First-principles data

r²SCAN on HSE06 geometries run on h-boron nitride, antisite nitrogen on the boron sublattice, at the measured lattice, charge -1, spin 1/2, about Cs symmetry, nucleus: B with 3 N at 1.45 to 1.48 Å, 2.5 Å from the atom with the most spin, mean of 2 alike (remark: a lower, rearranged state exists) finished: ¹¹B quadrupolar coupling constant CQ = 3.37 MHz, site spin magnetisation (Voronoi-cell integration) = 0.036 electrons